Simulation summary

4H-SiC (space group P6₃mc, hexagonal), C-site Mg (Mg_C), 4H polytype, quasi-cubic (k) C site, neutral, Mg relaxed off the site, like an interstitial beside a vacancy, 1e20 defects/cm³, averaged over directions by r2SCAN + T-matrix and Boltzmann transport (remark: this method missed its lab check) → lattice thermal conductivity at 300 K (free paths limited by boundaries to 20 nm) 20.0 W/(m K), lattice thermal conductivity at 300 K (free paths limited by boundaries to 100 nm) 37.4 W/(m K), lattice thermal conductivity at 300 K (free paths limited by boundaries to 1000 nm) 69.2 W/(m K)